[r2SCAN] Sc2ZrNbN4 [P4/mmm]: ΔE_f = -1.90 eV/atom
[RPBE] alpha-molybdenum disilicide [I4/mmm], (001) surface: RPBE activation energy for NH3 dissociation from the gas phase = 0.14 eV, RPBE activation energy for NH3* dissociation = 0.59 eV, transition-state energy E_TS for dissociative adsorption of NH3 with the RPBE functional = 0.14 eV, RPBE molecular adsorption energy of NH3 = -0.45 eV, final-state energy E_FS for NH3 dissociation (adjacent fragments, RPBE) = -1.01 eV
[r2SCAN+rVV10] Bi2Pt2Ti3 [I4/mmm]: largest atom-resolved magnetic moment = 0.63 μ_B, magnetic polarization J = 0.00 T, spin polarization ratio at the Fermi energy (absolute value) = 0.0 %, energy of the lowest non-ferromagnetic order relative to the ferromagnetic state = -11 meV per magnetic atom
[r2SCAN] LuCo2Tl [Pmma]: largest atom-resolved magnetic moment = 1.89 μ_B, magnetic polarization J = 0.00 T, spin polarization ratio at the Fermi energy (absolute value) = 0.0 %, energy of the lowest non-ferromagnetic order relative to the ferromagnetic state = -4 meV per magnetic atom
[r2SCAN] Ba2NiSi3 [P-62m]: atomic volume = 24.4 Å³ per atom
[our DFT code (r2SCAN)] WS2 containing 10^20.65 Nb atoms/cm³, grown at 1100 °C and anion richness 0.8 (0 = anion-poor, 1 = anion-rich): common logarithm of the number of holes per cubic centimeter = 20.65, acceptor depth = 0.110 eV, log₁₀ of the solute saturation concentration in cm⁻³ = 20.87, supersaturation (μ − μ_sat) = -0.171 eV
[HSE06] gold(I) iodide [P4_2/ncm]: calculated minimum vertical gap between the valence and conduction bands = 2.61 eV
[r2SCAN+rVV10] Al2ScTe4 [R-3m]: magnetic moment = 0.01 Bohr magnetons per atom
[r2SCAN] α-lanthanum disulfide [P2_1/c]: magnetic moment = 0.00 Bohr magnetons per atom
[PBEsol] RaRb2H4 [I-42d]: atomic volume = 21.5 Å³ per atom
[r2SCAN+rVV10] PtK2F4 [C2/m]: atomic volume = 16.7 Å³ per atom
[r2SCAN] barium magnesium niobate [P-3m1], neutral point defect Va_{O}: change in net magnetic moment per vacancy = 0.00 μ_B
[r2SCAN+rVV10] WSiO5 [P4/n]: atomic volume = 11.6 Å³ per atom
[VASP (LDA)] ballistically displaced Sn in GaSb subjected to −1% strain: displacement threshold T_d = 8.95 eV, energy barrier for return = 0.736 eV, defect-pair relaxation volume = -13.7 Å³
[HSE06] NaLuF4 [P4/mmm]: calculated bandgap energy = 8.94 eV
[r2SCAN] RhTiAc [P4/nmm]: ΔE_f = -0.52 eV/atom